{"formula": "Pt8Al2Si", "sg": "P-1, No. 2", "case": "silver replacing platinum (Ag_Pt) (10-fold site), 1 in 24", "xc": "r²SCAN", "substitution energy [eV]": 0.44}
{"formula": "K2BC3N3", "sg": "Fdd2", "case": "Ge substituting for N (5-fold site), 1 in 12", "xc": "PBEsol", "substitution energy [eV]": 3.79}
{"formula": "RhAlCl6", "case": "cobalt replacing rhodium (Co_Rh) in a sheet, 1 in 4", "xc": "PBEsol", "substitution energy [eV]": 0.17}
{"formula": "MgZnGa", "sg": "P-6m2", "case": "Li substituting for Zn, 1 in 12", "xc": "PET-OMAD-S (machine-learned potential)", "remark": "doubtful: the cell's symmetry or starting geometry may have kept it from a lower structure", "substitution energy [eV]": -0.29}
{"formula": "NaCl-type InTe", "case": "lutetium replacing indium (Lu_In), 1 in 16", "xc": "r²SCAN", "substitution energy [eV]": -2.25}
{"formula": "AgIn3P2Te2", "sg": "P-4m2", "case": "Pb substituting for In (next to 2 P and 2 Te), 1 in 12", "xc": "LDA", "remark": "doubtful: it includes the strain energy of another functional's geometry", "substitution energy [eV]": 1.13}
{"formula": "LaAuCuGa2", "sg": "Cmme, No. 67", "case": "zinc replacing gold (Zn_Au), 1 in 6", "xc": "HSE06", "remark": "doubtful: it includes the strain energy of another functional's geometry", "substitution energy [eV]": 0.22}
{"formula": "Mn5Si3-type Ti5Si3", "case": "antimony replacing silicon (Sb_Si), 1 in 18", "xc": "PBEsol", "substitution energy [eV]": 0.93}